First-principles data

r²SCAN run on MgCu2SiS4 [I-42m], Ga substituting for Si, 1 in 4 finished: energy of substitution = 0.28 eV
r2SCAN+rVV10 run on Hf2ZrS4Se2, V substituting for Zr in a sheet, 1 in 4 (remark: doubtful: it includes the strain energy of another functional's geometry) finished: energy of substitution = 2.88 eV
r2SCAN+D3(BJ)-ATM run on Zr2Pd9Cu [P4/mmm], Ti substituting for Zr, 1 in 4 finished: energy of substitution = 0.80 eV
r2SCAN+SOC run on tetragonal Ti₂MnPt₂CuAl₂ [P-4m2], silicon-on-aluminum substitution (SiAl), site fraction 1/8 (remark: doubtful: it includes the strain energy of another functional's geometry) finished: energy of substitution = 0.92 eV
r²SCAN run on Hf2RuRh [Fm-3m], Fe substituting for Rh, 1 in 8 (remark: doubtful) finished: energy of substitution = 1.19 eV
MACE-MPA-0 (machine-learned potential) run on tetragonal Sc₂ZrAlC [P4/mmm], phosphorus-on-carbon substitution (PC), site fraction 1/6 finished: energy of substitution = 0.36 eV
r²SCAN run on Sc2ZrN3 [P-3m1], Mo substituting for Zr, 1 in 4 finished: energy of substitution = 3.23 eV
r2SCAN+rVV10 run on cubic Be₄CoAl [F-43m], nickel-on-cobalt substitution (NiCo), site fraction 1/8 finished: energy of substitution = 0.20 eV
r²SCAN run on tetragonal V₅Se₄ [I4/m], copper-on-vanadium substitution (Cu_{V}) (7-fold site), site fraction 1/15 finished: energy of substitution = 1.05 eV
r2SCAN+rVV10 run on AgCu2PS4 [Pmn21], Ca substituting for Ag, 1 in 4 (remark: doubtful: it includes the strain energy of another functional's geometry) finished: energy of substitution = -2.34 eV
rev-vdW-DF2 run on hexagonal La₂Ni₂GeAs [P-6m2], cerium-on-lanthanum substitution (CeLa), site fraction 1/8 (remark: doubtful: it includes the strain energy of another functional's geometry) finished: energy of substitution = 0.25 eV
r2SCAN+rVV10 run on GeS2 [P42/nmc], Ru substituting for Ge, 1 in 8 (remark: doubtful: it includes the strain energy of another functional's geometry) finished: energy of substitution = 1.62 eV
rVV10 run on trigonal Sn₂Pt₃S₂Se₈ [P3m1], bromine-on-sulfur substitution (BrS) (next to 3 Pt), site fraction 1/6 finished: energy of substitution = 0.30 eV
LDA run on Cd2Zn5Te7 [P1], Cu substituting for Zn (site 2 of 5), 1 in 10 (remark: doubtful: it includes the strain energy of another functional's geometry) finished: energy of substitution = 1.07 eV
HSE06 run on orthorhombic MgScPt₄Si₂ [Amm2], palladium-on-platinum substitution (PdPt) (site 2 of 2), site fraction 1/12 finished: energy of substitution = 0.26 eV
PBEsol run on monoclinic ordered RuAs₁.₅P₀.₅ [Pm], cobalt-on-ruthenium substitution (CoRu) (next to 5 As and 1 P), site fraction 1/8 finished: energy of substitution = 0.44 eV